{"formula": "Mg-substituted polar orthorhombic Hf0.25Zr0.75O2 with Mg on 3.12% of cation sites and 1.56% of the O sites vacant to compensate it", "case": "fully relaxed, one Zr24Hf7MgO63 SQS, uniform shift-across (SA) switching path through Pbcm, O passing through the cation planes", "xc": "r2SCAN+rVV10", "remark": "not checked against measurements", "polarization switching barrier [meV per formula unit]": 132.6, "energy of the switched state relative to the initial state, with the dopant sites unchanged [meV per formula unit]": 0.1, "spontaneous polarization P_s (half the switched charge along c) [μC cm⁻²]": 65.9}
{"formula": "Hf0.5Zr0.5O2:(Ge,Ti) in the polar Pca2₁ phase, on 3.12% and 3.12% of cation sites respectively", "case": "fully relaxed, one Hf15Zr15GeTiO64 SQS, uniform shift-across (SA) switching path through Pbcm, O passing through the cation planes", "xc": "LDA", "remark": "not checked against measurements", "polarization switching barrier [meV per formula unit]": 140.3, "energy of the switched state relative to the initial state, with the dopant sites unchanged [meV per formula unit]": -0.5, "spontaneous polarization P_s (half the switched charge along c) [μC cm⁻²]": 70.9}
{"formula": "polar orthorhombic (Pca21) Hf0.5Zr0.5O2 with uncompensated vacancies on 1.56% of the O sites", "case": "(001) film at +2% biaxial strain, one quasi-random Hf16Zr16O63 cell, lowest unconstrained path found for polarization reversal in 32 formula units", "xc": "LDA", "remark": "not checked against measurements; the path passes a structure below both polar states; the saddle is unconfirmed; a path that begins at a vacancy wasn't tried", "polarization switching barrier [meV per formula unit]": 26.8}
{"formula": "Er-substituted polar orthorhombic HfO2 with Er on 6.25% of cation sites and 1.56% of the O sites vacant to compensate it", "case": "(001)-oriented film at +2% epitaxial strain, biaxial, one Hf30Er2O63 special quasirandom structure, uniform switching through the Pbcm phase, oxygen ions passing through the cation planes", "xc": "r2SCAN", "remark": "not checked against measurements", "polarization switching barrier [meV per formula unit]": 186.2, "energy of the switched state relative to the initial state, with the dopant sites unchanged [meV per formula unit]": 3.8, "spontaneous polarization P_s (half the switched charge along c) [μC cm⁻²]": 71.7}
{"formula": "La-substituted polar orthorhombic HfO2 with La on 6.25% of cation sites and 1.56% of the O sites vacant to compensate it", "case": "(111) film, +2% biaxial strain, Hf30La2O63 SQS cell, homogeneous polarization switching with polar and spacer layers interchanged", "xc": "r2SCAN+rVV10", "remark": "not checked against measurements; another path to the same state is lower", "polarization switching barrier [meV per formula unit]": 62.6}
{"formula": "Mg and V co-doped wurtzite AlN (8.33% and 4.17% of cation sites, respectively)", "case": "σ = 0, Al42Mg4V2N48 SQS (one configuration), lowest path found for P reversal of 48 f.u., no constraint on the path", "xc": "HSE06 on r2SCAN+rVV10 geometries", "remark": "not checked against measurements", "polarization switching barrier [meV per formula unit]": 80.8}
{"formula": "polar orthorhombic (Pca21) ZrO2 with Lu on 6.25% of the cation sites and compensating vacancies on 1.56% of the O sites", "case": "(001) film at -2% biaxial strain, one quasi-random Zr30Lu2O63 cell, uniform polarization reversal through the tetragonal structure", "xc": "LDA", "remark": "not checked against measurements", "polarization switching barrier [meV per formula unit]": 23.4, "energy of the switched state relative to the initial state, with the dopant sites unchanged [meV per formula unit]": 9.2, "spontaneous polarization P_s (half the switched charge along c) [μC cm⁻²]": 55.5}
{"formula": "wurtzite ZnO with Y on 12.5% of the cation sites and compensating vacancies on 6.25% of the cation sites", "case": "stress-free, one quasi-random Zn39Y6O48 cell, lowest unconstrained path found for polarization reversal in 48 formula units", "xc": "r2SCAN", "remark": "not checked against measurements", "polarization switching barrier [meV per formula unit]": 59.1}
{"formula": "HfO2:(Ba,W) in the polar Pca2₁ phase, on 3.12% and 3.12% of cation sites respectively", "case": "σ = 0, Hf30BaWO64 SQS (one configuration), lowest path found for P reversal of 32 f.u., no constraint on the path", "xc": "r2SCAN", "remark": "not checked against measurements", "polarization switching barrier [meV per formula unit]": 42.8}
{"formula": "wurtzite ZnO with Ga on 8.33% of the cation sites and compensating vacancies on 4.17% of the cation sites", "case": "stress-free, one quasi-random Zn42Ga4O48 cell, lowest unconstrained path found for polarization reversal in 48 formula units", "xc": "LDA", "remark": "not checked against measurements", "polarization switching barrier [meV per formula unit]": 50.2}
{"formula": "polar orthorhombic (Pca21) HfO2 with Al on 6.25% of the cation sites and Mo on 3.12% of the cation sites", "case": "stress-free, one quasi-random Hf29Al2MoO64 cell, uniform polarization reversal with the polar and spacer layers swapping roles", "xc": "r2SCAN", "remark": "not checked against measurements", "polarization switching barrier [meV per formula unit]": 23.0, "energy of the switched state relative to the initial state, with the dopant sites unchanged [meV per formula unit]": 7.8, "spontaneous polarization P_s (half the switched charge along c) [μC cm⁻²]": 40.8}
{"formula": "polar orthorhombic (Pca21) ZrO2 with Ce on 12.5% of the cation sites", "case": "(111) film at -2% biaxial strain, one quasi-random Zr28Ce4O64 cell, lowest unconstrained path found for polarization reversal in 32 formula units", "xc": "PBEsol", "remark": "not checked against measurements", "polarization switching barrier [meV per formula unit]": 6.5}
{"formula": "La-substituted polar orthorhombic ZrO2 with La on 6.25% of cation sites and 1.56% of the O sites vacant to compensate it", "case": "(001) film, ε_xx = ε_yy = +3%, single SQS cell (Zr30La2O63), lowest unconstrained switching pathway found, 32 f.u. switched", "xc": "r2SCAN+rVV10", "remark": "not checked against measurements", "polarization switching barrier [meV per formula unit]": 44.2}
{"formula": "polar orthorhombic (Pca21) ZrO2 with Be on 3.12% of the cation sites and compensating vacancies on 1.56% of the O sites", "case": "(111) film at 0% biaxial strain, one quasi-random Zr31BeO63 cell, uniform polarization reversal with oxygen crossing the cation planes, through Pbcm", "xc": "r2SCAN+rVV10", "remark": "not checked against measurements", "polarization switching barrier [meV per formula unit]": 142.2, "energy of the switched state relative to the initial state, with the dopant sites unchanged [meV per formula unit]": 13.3, "spontaneous polarization P_s (half the switched charge along c) [μC cm⁻²]": 70.2, "P_s (⊥ film plane) [μC cm⁻²]": 41.1}